Simulation summary

| formula | symmetry | functional | remark | top zone-centre optical mode [1/cm] |
|---|---|---|---|---|
| Ba5CaTe6 | C2/m | r2SCAN+rVV10 | without LO-TO splitting | 142 |
| MgCd2ZnTe4 | I-4 | r2SCAN+rVV10 | without LO-TO splitting | 261 |
| Cs2CaH4 | I4/mmm | r2SCAN | without LO-TO splitting | 1038 |
| Sr2LuIrO6 | P21/c | r2SCAN | without LO-TO splitting | 775 |